1. SrAgIrGe2 [I-4m2]: PET-OMat-S (machine-learned potential) elastic stiffness coefficient c44 39.76 GPa, polycrystalline Poisson's ratio ν (Hill average) 0.319, aggregate compressional wave velocity VP 3.651 km/s, speed of sound (shear waves, polycrystal) 1.881 km/s, θD^el 228.5 K
2. BeSnSb2 [I-42d]: DFT-PBEsol elastic stiffness coefficient c44 37.73 GPa, polycrystalline Poisson's ratio ν (Hill average) 0.252, aggregate compressional wave velocity VP 4.081 km/s, speed of sound (shear waves, polycrystal) 2.350 km/s, θD^el 256.9 K